DFT results

Compound & Symmetry & Functional & Remark & ΔE$_{mix}$ vs. C2/m Sr$_{3}$Ga$_{2}$As$_{4}$ and C2/m Sr$_{3}$Al$_{2}$As$_{4}$ [meV atom⁻¹] \\
\hline
GaAlSr$_{3}$As$_{4}$ & Cm & PET-OMat-S (machine-learned potential) & doubtful: the cell and its end members may not have kept one structure & 0.526 \\